crystal & symmetry & system & functional & remark & result \\
\hline
TMA on Ge(111) whose top Ge atoms each carry one Cl & - & non-dissociative adsorption, θ = 0.80 nm⁻² & r²SCAN+rVV10 & not checked against measurements; counts from the monomer, though the vapour can be largely dimers & E$_{ad}$ (negative values indicate attraction to the surface) -0.37 eV \\
amorphous In-Zn-O with In:Zn = 1:1 & - & Zn atom (bonded to 4 O at 1.93 to 2.06 Å), sample 4, generated by quenching, no defect introduced & HSE06 on r²SCAN geometries & such values missed their lab check; a learned potential made the glass & ⁶⁷Zn quadrupolar coupling constant C_Q 25.6 MHz \\
bare Co(0001) & - & reaction aniline → NHPh* + H* (dissociative adsorption), 0.84 nm² cell & transition-state theory on rev-vdW-DF2//r²SCAN+rVV10 & r2SCAN+rVV10 missed its lab check on barriers & log10 k (s⁻¹) for barrier crossing from the adsorbed state, 100 °C 4.3; log10 k (s⁻¹) for barrier crossing from the adsorbed state, 200 °C 6.2; log10 k (s⁻¹) for barrier crossing from the adsorbed state, 300 °C 7.4; log10 k (s⁻¹) for barrier crossing from the adsorbed state, 400 °C 8.3 \\
La$_{3}$Pt$_{2}$ & R$\bar{3}$ & r²SCAN geometry & r²SCAN+SOC + Boltzmann transport with a constant mean free path & not checked against measurements & transverse ordinary magnetoresistance Δρ/ρ$_{0}$ (three-axis mean, B × mean free path = 100 T·nm) 5.6 %; transverse ordinary magnetoresistance Δρ/ρ$_{0}$ (three-axis mean, B × mean free path = 1000 T·nm) 120 %; orbital contribution to the longitudinal magnetoresistance at Bλ = 100 T nm, averaged over x, y and z 3.0 %; orbital contribution to the longitudinal magnetoresistance at Bλ = 1000 T nm, averaged over x, y and z 52 % \\
reaction Ru(cymene)* + O* → Ru(cyclo[C(C(CH3)2)CHCHC(CH3)CHCH])* + OH* on Ru(0001) & - & cymene: p-cymene & harmonic transition-state theory on r²SCAN+rVV10//rev-vdW-DF2 & the same calculation in rev-vdW-DF2 missed its lab check on barriers; the barrier may be too low, as DFT didn't follow the whole path & log10 of the forward rate constant in s⁻¹ at 200 °C, per site at unit coverages -2.2; log10 of the forward rate constant in s⁻¹ at 300 °C, per site at unit coverages 0.5; log10 of the forward rate constant in s⁻¹ at 400 °C, per site at unit coverages 2.4; log10(k$_{rev}$/s⁻¹) at 300 °C, per site at unit coverages 0.9 \\
the reaction Si2H6* + I* → SiH3SiH2* + HI* on Si-terminated tetragonal MoSi2(112) & - & - & rev-vdW-DF2 & - & Si-H separation at the saddle point for the dissociating bond 1.81 Å; r(H···I) of the newly forming bond in the transition structure 2.02 Å; magnitude of the imaginary frequency at the transition state in the rigid-slab approximation 565 cm^-1; net Bader charge on the adsorbate in the activated complex -0.27 e; ΔZPE‡ (forward) -0.10 eV \\
gas-phase release of a singly charged hydrogen cation from RuH(CO)$_{3}$⁺ to form Ru(CO)$_{3}$ & - & - & ωB97M-V//ωB97X-D3(BJ) & not checked against measurements & ΔE of dissociation at 0 K 9.03 eV \\
F/GaN(0001) at θ = 0.75 F per surface Ga & - & surface Ga atom (bonded to 3 N and F; 1.8 Å below the surface's top heavy atom; one of 6 alike) & r²SCAN ΔSCF on r²SCAN+rVV10 geometries & its lab check passed, but had no case like this; the slab has an unscreened polarization field; the slab's own field lowers the top's lines by roughly 0.2 eV against the substrate's & Ga 2p3/2 binding energy shift relative to the substrate peak 0.44 eV; Ga 2p3/2 BE shift from the substrate line (initial-state part only) 0.00 eV \\
(001) SnF$_{4}$ surface & - & reaction Sn(CH3)3* + F* → Sn vacancy + SnF(CH3)3(g) at a top Sn atom (originally bonded to 6 F), 1.65 nm² slab cell & rev-vdW-DF2//r²SCAN+rVV10 & not checked against measurements; a state may be metastable & E$_{des}$(etch product) 2.13 eV \\
isolated neutral Nb–Xe atom pair & - & for the lowest-energy unrestricted determinant found & scalar-relativistic CCSD(T) & unlike r2SCAN's & number of spin-up minus spin-down electrons with the atoms 1.3 Å apart 1; number of spin-up minus spin-down electrons with the atoms 1.4 Å apart 1; number of spin-up minus spin-down electrons with the atoms 1.5 Å apart 3; number of spin-up minus spin-down electrons with the atoms 1.6 Å apart 3; number of spin-up minus spin-down electrons with the atoms 1.8 Å apart 3 \\
(110) face of molybdenum with one germanium atom incorporated substitutionally in its first atomic layer & - & - & rev-vdW-DF2 & - & Ge height above the topmost atoms of the clean surface 0.22 Å; off-center displacement of Ge 0.22 Å; shortest Ge–Mo distance 2.77 Å; Bader charge on Ge -0.48 e; greatest distance moved by a host atom 0.05 Å \\
180° polarization domain wall on (21$\bar{3}$0) in wurtzite-structure Al$_{0.870}$B$_{0.130}$N & - & IDB* with kinks 2.5 u.c. apart, migration step = shift of the existing kinks, one random sample, N = 216 sites & r²SCAN on r²SCAN+rVV10 geometries & not checked against measurements & domain wall energy density 253 mJ/m² \\
amorphous-phase In$_{2}$O$_{3}$ & - & O atom (bonded to 3 In; 3.28 Å from the defect) at an O vacancy (charge 0; the missing O was bonded to 4 In; nearest metals In at 1.6 Å, In at 2.1 Å, In at 2.1 Å and In at 2.7 Å) & HSE06 on r²SCAN geometries & such values missed their lab check; a learned potential made the glass; it may ionize in a larger cell & ¹⁷O NMR quadrupolar coupling parameter C_Q 5.82 MHz \\
(0001)-oriented graphite & - & one impact of a neutral 56 eV Ar atom, incident along the normal, aimed at a point 0.1 Å from the highest C atom, on a line that passes 0.10 Å from C at the top and 1.36 Å from C at the top, slab at 0 K & r²SCAN molecular dynamics & the total energy wasn't well conserved; one trajectory, not a mean & largest kinetic energy acquired by a recoiling C atom of the target 20.52 eV \\
5-layer stack of BN in Ab Bc Ca Ab Ca stacking & - & stacking listed bottom to top, anions in uppercase & optB86b-vdW & not checked against measurements & out-of-plane distance between the interfacial atomic planes of layers 1 and 2 from the bottom 3.258 Å; out-of-plane distance between the interfacial atomic planes of layers 2 and 3 from the bottom 3.250 Å; out-of-plane distance between the interfacial atomic planes of layers 3 and 4 from the bottom 3.250 Å; out-of-plane distance between the interfacial atomic planes of layers 4 and 5 from the bottom 3.258 Å \\
amorphous Al$_{2}$O$_{3}$ with 7.2×10¹⁴ OH/cm² & - & reaction O-H* + MoO2Cl2 → O-MoO2Cl* + HCl at a full inhibitor layer of iodoethane (bound by EtI + H* → C2H5* + HI; 4.5 per nm²), 1.11 nm² supercell, gas pressure 10 Pa & transition-state theory on ωB97M-V//r²SCAN+rVV10 & not checked against measurements; a higher saddle may lie on the way; an unconfirmed saddle; one patch of a glass that a learned potential made; the slab has a lower form; with estimated vibrations & Arrhenius E$_{a}$ of the reaction from the adsorbed state at 400 °C 0.56 eV; log10 of the forward rate constant from the adsorbed state (s⁻¹) at 400 °C 9.0; log10 of the rate constant of the reverse reaction in s⁻¹ at 400 °C 12.4; log10 of the reaction probability per surface collision at 400 °C -1.2 \\
Ta in place of Al at the 180° domain wall on (11-20) in wurtzite AlN & - & the armchair inversion boundary, charge +2, one defect per 107 Å² of wall & LDA on r²SCAN+rVV10 geometries & not checked against measurements; uncorrected for its images' field, which can attract the wall & domain-wall binding energy of the defect (positive = bound) 0.042 eV; absolute value of the defect energy difference between the two domains 0.000 eV \\
a-SiO$_{2}$ surface at a coverage of 4.1 OH/nm² & - & band of the symmetric C-H stretch of CH3 bonded to Si (2 modes per cell) at the reacting site after the step O-H* + SiMe3Cl → O-SiMe2Cl* + CH4, 1.5 nm² per periodic cell & DFT-PBEsol & not checked against measurements; one small patch, and a learned potential made the glass; the product may have lower forms; rough, from few k-points & IR band intensity per simulation cell (sum over both field directions parallel to the surface) 3.3 km/mol \\
cyclo[CCHCHCHCHCH] adsorbed on Al-terminated RuAl(100) & - & - & r²SCAN+rVV10//rev-vdW-DF2 & the same calculation in rev-vdW-DF2 missed its lab check & formation energy with CH$_{4}$(g) and H$_{2}$(g) as reference states 7.11 eV \\
gas-phase ion-pair formation e⁻ + Mg(iPr)Cl → MgCl⁻ + iPr⁺ + e⁻ & - & - & r²SCAN-D4//ωB97X-D3(BJ) & not checked against measurements & thermodynamic threshold (T = 0 K) 7.87 eV \\
CH$_{3}$C(C)CH* → CH$_{3}$CC* + CH* on Al-terminated Al$_{3}$Ti(110) & - & - & rev-vdW-DF2 & not checked against measurements & ΔE$_{r}$ (each adsorbed species calculated separately) 0.60 eV \\
gas-phase dissociative ionization e⁻ + AsCl2(NHMe) → AsCl2⁺ + NHMe + 2 e⁻ & - & - & ωB97M-V//ωB97X-D3(BJ) & not checked against measurements & thermodynamic threshold (T = 0 K) 11.38 eV \\
single Ta atom on freestanding pristine monolayer GaS & - & - & r²SCAN+rVV10 & this method missed its lab check & E$_{TS}$ − E$_{free}$ atom for penetration through the sheet -2.67 eV; ΔE$_{TS}$ for passing through the sheet (ref. bulk Ta) 5.64 eV \\
M-phase (P21/c) Hf$_{0.5}$Zr$_{0.5}$O$_{2}$ ($\bar{1}$01) film with 8 layers of metal ions and vacuum on both sides & - & layered Hf/Zr ordering, 3 adsorbed H$_{2}$O per face, 35 Å² surface cell & LDA on r²SCAN+rVV10 geometries & not checked against measurements & relative energy ΔE taking the bulk m-phase (P21/c) and isolated H$_{2}$O at 0 K as zero -186.8 meV per cation \\